With r²SCAN, we obtain for a-In-Ga-O (In:Ga = 3:1) containing an Cl_i defect (charge -1, as a chloride ion, with Cl bonded to In at 2.43 Å, In at 2.67 Å, In at 2.69 Å) (remark: a learned potential made the glass) a highest harmonic wavenumber of the defect with the host atoms frozen of 304 cm^-1 and a net Bader charge of that chlorine atom of -0.64 e.